Simulation summary

crystal & space group & case & functional & remark & result \\
\hline
barium platinum silicide (BaPtSi) & P2₁3, no. 198 & cell and coordinates from the r²SCAN meta-GGA & PBEsol + Boltzmann transport with a constant mean free path & the same calculation in r2SCAN missed its lab check & weak-field ordinary Hall coefficient at 295 K 13.8 ×10⁻¹⁰ m³/C \\
hafnium antimonide (HfSb₂) & P4/nmm, no. 129 & cell and coordinates from the r²SCAN meta-GGA & r²SCAN+SOC + Boltzmann transport with a constant mean free path & the same calculation in r2SCAN missed its lab check; may not be converged; so anisotropic that a polycrystal's value can lie far from the mean & ordinary RH at 295 K (H ∥ a, low-field limit, negative if electron-like) -3.08 ×10⁻¹⁰ m³/C; low-field ordinary Hall coefficient RH at 295 K for B ∥ c 1.69 ×10⁻¹⁰ m³/C; ordinary RH at 295 K (low-field limit, directional average, negative if electron-like) -1.49 ×10⁻¹⁰ m³/C \\